r2SCAN + Boltzmann transport with a constant mean free path run on orthorhombic In3Ir (space group Pnma), r2SCAN structure, axes c < a < b (remark: this method missed its lab check; the bands' parts of the mean Hall coefficient nearly cancel, so unequal scattering could change even its sign) finished: apparent carrier density 1/(e·abs(⟨RH⟩)) at 295 K = 2.91 ×10²² cm⁻³, Hall mobility at 295 K divided by the mean free path in nm = 0.997 cm2/V·s
r2SCAN-D4//PBE0-D3(BJ) run on the gas-phase reaction [Zn(SiH3)2]2 → 2 Zn(SiH3)2 (remark: not checked against measurements) finished: Δ_dissH(298 K) = 42.1 kJ mol⁻¹
r2SCAN-D4/SMD//B3LYP-D4 run on the aqueous cleavage of the In-O bond of In(OH)2(H2O)-OSn(OH)3 (a cluster model of an oxide of In, Ga, Zn or Sn, such as IGZO or ITO) by OH⁻, 3 further explicit waters, etchant at 1 mol/L, hydrolysis (remark: this method missed its lab check; the metal has fewer neighbors than in many solids, so may react far more easily than its film; the metal may hold too few waters; ωB97M-V's barriers on metals are below measured ones; forms with a further bridge, which can be much lower, were left out) finished: Gibbs free energy barrier at 25 °C (largest rise from the reactants or any preceding minimum) = 41.8 kJ mol⁻¹, base-10 logarithm of the per-bond Eyring rate in s⁻¹ at 25 °C and an etchant concentration of 1 mol L⁻¹ = 5.5
RPBE//r2SCAN+rVV10 run on hydroxylated wurtzite ZnO(0001), with 5.6 bridging OH per nm², reaction O-H* + ZnEt2 → O-ZnEt* + C2H6 (first ligand exchange), 1.08 nm² cell (remark: not checked against measurements; other bonds change too; the polar slab has an unscreened field) finished: reaction energy from separated reactants to separated products = -1.10 eV, energy required to desorb the gaseous product = -0.33 eV
r2SCAN+rVV10 run on bare α-quartz SiO2(0001), closed by siloxane bridges, band of the antisymmetric Si-N stretch of N bonded to two C and two Si (mixed with the skeletal bend at Si bonded to N and three O; motion of the slab's own bonds; one mode per cell) at the reacting site after the step Hf(NEtMe)4 → Hf(NEtMe)3* + NEtMe*, 1.4 nm² cell (remark: the product may have lower forms) finished: mean internuclear distance r of the bonds taking part in the stretch = 1.869 Å, Cartesian harmonic force constant k coupling the two atoms along their bond = 8.0 eV/Å²
PBE0-D3(BJ)/SMD//B3LYP-D4 run on Y-O bond-breaking step in wet etching of Y2O3 (modeled by the YCl2(H2O)-OY(OH)2(H2O) cluster) by liquid water, 3 further explicit waters, in pure water, hydrolysis (remark: this method missed its lab check; the metal has fewer neighbors than in many solids, so may react far more easily than its film; the metal may hold too few waters; ωB97M-V's barriers on metals are below measured ones; forms with a further bridge, which can be much lower, were left out) finished: Gibbs free energy barrier at 25 °C (largest rise from the reactants or any preceding minimum) = 37.6 kJ mol⁻¹, log10 of the per-bond transition state theory rate in s⁻¹ at 25 °C in pure H2O = 6.2
scalar-relativistic MP2 run on Mg–Pt pair (neutral atoms, isolated), lowest electronic state found, relative to the separate atoms (remark: not checked against measurements; lacks spin-orbit coupling, which matters here) finished: pair potential V(r) at r = 1.6 Å = 5.471 eV, pair potential V(r) at r = 1.8 Å = 0.327 eV, pair potential V(r) at r = 2 Å = -1.751 eV
ωB97M-V//ωB97X-D3(BJ) run on gas-phase dissociation WOF4(OMe2)⁺ (in loosely held pieces) → WF4(OMe2)⁺ + O (remark: not checked against measurements) finished: 0 K dissociation energy = 4.00 eV
r2SCAN run on orthorhombic antipolar HfO2 (space group No. 61, Pbca) containing yttrium on 18.8% of its cation sites and charge-balancing oxygen vacancies on 4.69% of its O sites, stress-free, one quasi-random Hf26Y6O61 cell (remark: not checked against measurements; the polar phase is strongly distorted; a more distorted form of the stress-free antipolar phase is lower) finished: energy relative to the polar o-phase (Pca2_1) = 2.3 meV per formula unit
HSE06 run on regular In-O bond near the a-Al2O3/a-InGaZn4O7 interface, 2.0 Å into the amorphous InGaZn4O7 from interface 2, total charge 0, reaction: In-O + H2O → In-OH + H-O (remark: one path at one site in one model; more than one step, with one saddle converged; not checked against measurements) finished: energy barrier from the initial state to the transition state = 0.54 eV, reverse energy barrier = 0.52 eV
RPBE run on rock-salt TaC, B_i diffusion, path: the lowest for long-range travel (remark: not checked against measurements) finished: migration barrier = 1.28 eV
LDA run on Ge-alloyed polar Pca2₁ ZrO2 with Ge on 6.25% of cation sites, stress-free, one quasi-random Zr30Ge2O64 cell (remark: not checked against measurements) finished: lattice constant a = 5.228 Å, b-axis lattice constant = 4.998 Å, c = 5.020 Å
rev-vdW-DF2 run on atomic H adsorbed on Si-terminated PtSi(011) (axes b < a < c) (remark: this method missed its lab check) finished: formation energy relative to H2(g) = -0.64 eV
RPBE//rev-vdW-DF2 run on dissociation of adsorbed SiH3I into SiH2I* and H* on Si-terminated CoSi2(111) (remark: not checked against measurements) finished: ΔE_rxn (species adsorbed separately) = -0.91 eV
r2SCAN+rVV10 run on wurtzite Ga0.75Sc0.25N alloyed with La at 8.33% of the cation sites, stress-free, one quasi-random Ga32Sc12La4N48 cell finished: average Born effective charge of Ga perpendicular to the c axis = 2.72 e, Z*33(Ga), mean, with axis 3 along c = 2.80 e, average Born effective charge of La perpendicular to the c axis = 3.83 e, Z*33(La), mean, with axis 3 along c = 4.00 e, average Born effective charge of Sc perpendicular to the c axis = 3.09 e, Z*33(Sc), mean, with axis 3 along c = 3.38 e
optB88-vdW//rev-vdW-DF2 run on CH3C adsorbed on the Cu(111) surface (remark: the same calculation in rev-vdW-DF2 missed its lab check) finished: E_f (vs. CH4(g), H2(g)) = 2.85 eV
LDA run on perovskite SrTiO3 with 1 Sc for Ti and 1 F for O in 8 formula units, lowest arrangement found, stress-free, space group Cm, pseudocubic axes a ≤ b ≤ c (remark: not checked against measurements; omits the quantum motion that keeps real SrTiO3 non-polar; includes local shifts around the defects) finished: mean polar off-centring of titanium along the a axis = 0.062 Å, b component of the average Ti polar displacement = 0.016 Å, c component of the average Ti polar displacement = 0.016 Å
HSE06 run on zircon (ZrSiO4), Cu_i diffusion, path: the lowest for long-range travel along one line, charge +1 (remark: not checked against measurements) finished: lowest principal value of the elastic dipole difference, saddle point minus orientation-averaged ground state (positive = expansive) = -0.4 eV, intermediate principal value of the saddle-point elastic dipole tensor relative to the orientation-averaged ground state (positive = expansive) = 0.6 eV, ΔP_max, largest principal elastic dipole of the transition state after subtracting the orientation-averaged ground-state dipole (positive for dilatation of the crystal) = 0.7 eV
ωB97M-V//ωB97X-D3(BJ) run on gaseous WMe3, name: trimethyltungsten (remark: a ground state's spin is unsure) finished: cation relaxation energy (E_relaxed − E_neutral geometry) = -0.30 eV
r2SCAN+rVV10 run on free-standing (001) slab of nonpolar orthorhombic (Pbcn) ZrO2 with 6 cation layers, indexed on a 5.0 × 5.6 × 5.2 Å cell, with 1 H2O taken up on each face per 28 Å² cell (remark: the same calculation in HSE06 missed its lab check; the Pbcn crystal isn't quite a minimum; it may have no barrier to the lower form; sensitive to the arrangement of H; only metastable; the k-mesh can miss a band edge) finished: average bulk-referenced IP of the two surfaces = 6.72 eV
PBEsol on rescaled r2SCAN geometries run on tetragonal NbAs (space group I4_1md), free-standing [110] NW (diameter 1.29 nm), 36 atoms per repeat, as Nb18As18 (remark: this method missed its lab check on elements' work functions; partly reconstructed from the ideal cut) finished: WF = 4.50 eV
transition-state theory on r2SCAN+rVV10 run on amorphous Si2N2O, reaction Si-O + H2 → Si-H + H-O of one molecule with one Si-O bond, at one 1.63 Å bond picked for a low transition state, with the attacked Si bonded to 3 O and 1 N, and the leaving O to 2 Si at an angle of 120° to the bond (remark: not checked against measurements; a learned potential made the glass; the attacked bond doesn't fully break; no tunnelling or back reaction) finished: log10 of the pre-exponential factor in s⁻¹ at 900 °C, including the zero-point contribution = 11.3
r2SCAN+rVV10 run on β2(2×4) reconstruction of otherwise bare GaAs(001), reaction C2H5* → H* + C2H4(g) (β-hydride elimination; the group's β H atom goes to a surface As atom that is bonded to its site) at a threefold atom at the trench's edge and the dimer atom that it bears (Ga-C2H5 and bare As), 2.55 nm² cell finished: ΔE_ZPE of activation = -0.19 eV, zero-point correction to ΔE_rxn, to the separated products = -0.17 eV
ωB97M-V//ωB97X-D3(BJ) run on gas-phase ion-pair formation e⁻ + Sn(iPr) → Sn⁻ + iPr⁺ + e⁻ (remark: not checked against measurements) finished: thermochemical threshold Eth(0 K) = 7.97 eV
DD-PBE0 on HSE06 geometries run on alpha-quartz GeO2 (space group P3121), vacancy of O next to a vacancy of O, charge -1, spin 1/2, about C2 symmetry, nucleus: O with 2 Ge at 1.72 to 1.82 Å, 3.78 Å from the atom with the most spin, mean of 2 alike finished: isotropic ¹⁷O HFCC = -35.0 MHz, anisotropic ¹⁷O hyperfine coupling constant b (A∥ = a + 2b) = -3.93 MHz, electric quadrupole interaction constant eQV_zz/h of O-17 = -7.91 MHz, net spin within the atom's Voronoi cell = 0.024 electrons
scalar-relativistic r2SCAN run on Ar–Sr pair (neutral atoms, isolated), lowest electronic state found, spin-unrestricted finished: net unpaired electron count at an internuclear distance of 0.6 Å = 0.00, net unpaired electron count at an internuclear distance of 0.7 Å = 0.00, net unpaired electron count at an internuclear distance of 0.8 Å = 0.00, net unpaired electron count at an internuclear distance of 0.9 Å = 0.00, net unpaired electron count at an internuclear distance of 1 Å = 4, net unpaired electron count at an internuclear distance of 1.1 Å = 4
HSE06 run on an adatom of I on free-standing monolayer 2H-WSe2 (remark: not checked against measurements) finished: binding energy of the free neutral atom to the sheet (positive if bound) = 0.34 eV
ωB97M-V/SMD//B3LYP-D4 run on reaction in which aqueous peracetic acid oxidizes the silicon–hydrogen bond of the Si(GeH3)3-H cluster model for SiGe, 3 further explicit waters, etchant at 1 mol/L, one-step oxidation (remark: this method missed its lab check; probably too high, as this functional overestimates saddles with a long O-O bond) finished: electronic energy of the transition state relative to the separated reactants (Si-O forms, H-O forms, Si-H breaks, O-O breaks and H transfer) = 93.2 kJ/mol
harmonic transition-state theory on optB88-vdW//rev-vdW-DF2 run on surface reaction WF6(ads) + Si(ads) → WF5(ads) + SiF(ads) on W(110) (remark: the same calculation in rev-vdW-DF2 missed its lab check on barriers; an adsorbed state has a lower form, perhaps behind a barrier) finished: base-10 logarithm of the per-site forward rate constant in s⁻¹ at 200 °C and unit coverages = 5.7, base-10 logarithm of the per-site forward rate constant in s⁻¹ at 300 °C and unit coverages = 7.0, base-10 logarithm of the per-site forward rate constant in s⁻¹ at 400 °C and unit coverages = 7.9
PBE0-D3(BJ)//ωB97X-D3(BJ) run on gas-phase electron-impact dissociative ionization TaHF3 + e⁻ → F⁺ + TaHF2 + 2e⁻ (remark: not checked against measurements; a ground state's spin is unsure) finished: thermochemical threshold Eth(0 K) = 23.31 eV
scalar-relativistic r2SCAN run on Tc–La pair (neutral atoms, isolated), lowest electronic state found, classical scattering by the repulsive part of the potential, La striking Tc at rest, by laboratory energy (remark: not checked against measurements) finished: Sn at 242 eV = 587 eV Å², Sn at 726 eV = 1200 eV Å², Sn at 2419 eV = 2300 eV Å², Sn at 7256 eV = 3750 eV Å²
r2SCAN-D4//ωB97X-D3(BJ) run on the gas-phase dissociative ionization e⁻ + AlCl(OH) → AlCl⁺ + OH + 2 e⁻ (remark: not checked against measurements) finished: thermochemical threshold Eth(0 K) = 12.60 eV